- monoclinic HfO2, As_O center, on the O site with 3 Hf neighbours at a mean 2.08 Å, net spin 1 μB at charge +2 and 0 μB at charge +1, in a metastable form at charge +1: HISS (remark: it has rearranged away from the named sites; one charge is never the lowest (negative U); such barriers missed their lab check, and real ones can be far lower) classical thermal barrier for electron capture from the 1D configuration-coordinate model, starting charge state +2 1.39 eV, Marcus-theory energy barrier to electron capture, initial charge +2 1.35 eV